First-principles data

HfFeAl5 (P4/mmm) was studied in GGA-PBEsol (remark: doubtful: the average over energy may be far from the value at the Fermi level itself, and can even change the other way), where its density of states within about 0.2 eV of the Fermi level equals 0.393 states/eV per atom.

MoRu2Ni (P4/mmm) was studied in BEEF-vdW, where its density of states within about 0.2 eV of the Fermi level equals 0.776 states/eV per atom, its mean Fermi velocity equals 4.105 10⁵ m/s, its shear modulus (Hill average) equals 138.9 GPa, its Young's modulus (Hill average) equals 354.1 GPa, its elastic constant C11 equals 407.1 GPa and its elastic constant C12 equals 163.6 GPa.

La2YAg (I4/mmm) was studied in HSE12, where its density of states within about 0.2 eV of the Fermi level equals 0.770 states/eV per atom.

Within GFN1-xTB (tight binding), NbMo2S3Se3 (Cm) is found to have a density of states within about 0.2 eV of the Fermi level of 0.671 states/eV per atom.

Within r²SCAN, Ti2Ta3Nb3 (Immm) is found to have a density of states within about 0.2 eV of the Fermi level of 1.383 states/eV per atom.

Within OFR2, Rh3PtCu4 (P2/m) (at a pressure of 4 GPa) is found to have a density of states within about 0.2 eV of the Fermi level of 0.887 states/eV per atom.

Within r²SCAN, NaSnBi (P6_3mc) (in the unit cell of NaSnSb) is found to have a density of states within about 0.2 eV of the Fermi level of 0.057 states/eV per atom.

MnRuCl6 (C2/m) (in the unit cell of MnRuBr6) was studied in DFT-LDA, where its density of states within about 0.2 eV of the Fermi level equals 0.622 states/eV per atom, its spin polarisation near the Fermi level equals -26.14 % and its largest spin moment on one atom equals 4.495 μB.

Within rMS-RPBEl, NbMoCr2C2 (Pm) is found to have a density of states within about 0.2 eV of the Fermi level of 0.766 states/eV per atom.

Within optB88-vdW, Ni5AgSe (P4/mmm) is found to have a density of states within about 0.2 eV of the Fermi level of 0.983 states/eV per atom.

Hf2Nb3N4 (P-3m1) (on the lattice of Hf2Zr3N4) was studied in GGA-PBEsol, where its density of states within about 0.2 eV of the Fermi level equals 0.373 states/eV per atom.

Sc2CoPb (P4/mmm) was studied in HSE (remark: doubtful), where its density of states within about 0.2 eV of the Fermi level equals 0.471 states/eV per atom and its largest spin moment on one atom equals 1.633 μB.

La2YBiTe2 (Imm2) (+2.4% strain applied along the [001] axis) was studied in DFT-LDA, where its density of states within about 0.2 eV of the Fermi level equals 0.518 states/eV per atom.

Within HSE, Cu6Ge (R-3m) is found to have a density of states within about 0.2 eV of the Fermi level of 0.216 states/eV per atom.

Ti3MoN4 (R-3m) (biaxially strained by +3% in the (0001) plane, cell otherwise fixed) was studied in r²SCAN, where its density of states within about 0.2 eV of the Fermi level equals 0.504 states/eV per atom, its energy relative to the unstrained cell equals 34.10 meV/atom and its mean in-plane stress, positive in tension equals 18.16 GPa.

A15 V3Ga (Pm-3n) (antiferromagnetic order between adjacent (111) planes) was studied in GGA-PBEsol, where its density of states within about 0.2 eV of the Fermi level equals 1.829 states/eV per atom and its energy relative to the ferromagnetic start equals 0.00 meV per V atom.